α-quartz SiO₂(0001), geminal silanol density 9.7 nm⁻², loaded with 2.8 nm⁻² HCl, one impact of a neutral 25 eV Ar atom, incident along the normal, on a line that passes 1.88 Å from Cl 2.1 Å above the top and 0.48 Å from H 0.6 Å above the top, slab at 0 K, depths below the host's highest atom, negative above it by r2SCAN molecular dynamics (remark: the total energy wasn't well conserved; one trajectory, not a mean) -> projectile KE after 1.2 fs 25.01 eV, projectile KE after 7.1 fs 24.95 eV, projectile KE after 13 fs 24.57 eV, projectile KE after 19 fs 23.18 eV, projectile KE after 25.1 fs 21.00 eV, projectile KE after 31.5 fs 19.42 eV
substrate-free single-layer h-BN, one impact of a neutral 25 eV Ar atom, normal incidence, aimed 0.1 Å from the highest B atom, on a line passing 0.10 Å from an B at the top and 1.38 Å from an N at the top, slab at 0 K, depths below the host's highest atom, negative above it by r2SCAN molecular dynamics (remark: one trajectory, not a mean) -> projectile KE after 1.2 fs 25.03 eV, projectile KE after 7.1 fs 24.88 eV, projectile KE after 13 fs 23.56 eV, projectile KE after 19.1 fs 17.65 eV, projectile KE after 24.4 fs 6.84 eV, projectile KE after 32.8 fs 0.33 eV
bare (1̄11)-oriented monoclinic HfO₂ surface, one impact of a neutral 25 eV Ar atom, 75° from the surface normal, b = 1.67 Å from Hf (0.9 Å below top) and b = 1.94 Å from O (0.4 Å below top), T_slab = 0 K, depth below the uppermost host atom, negative above by r2SCAN molecular dynamics (remark: the total energy wasn't well conserved; one trajectory, not a mean) -> projectile KE after 1.2 fs 25.02 eV, projectile KE after 7.1 fs 25.05 eV, projectile KE after 13 fs 25.06 eV, projectile KE after 18.9 fs 25.06 eV, projectile KE after 24.8 fs 25.02 eV, projectile KE after 30.7 fs 24.98 eV
Cl-terminated Si(100)-(2×1) (one Cl per dimer atom), one impact of a neutral 50 eV Kr atom, normal-incidence trajectory, lateral offset 1.91 Å from Si (1.2 Å below top) and 0.14 Å from Si (2.5 Å below top), T = 0 K, depths from the top host atom (positive into the slab) by r2SCAN molecular dynamics (remark: one trajectory, not a mean) -> projectile KE after 38 fs 47.74 eV, projectile KE after 44.3 fs 45.47 eV, projectile KE after 58.2 fs 23.40 eV, projectile KE after 117 fs 5.77 eV, projectile KE after 316.2 fs 2.80 eV, projectile KE after 583.2 fs 1.63 eV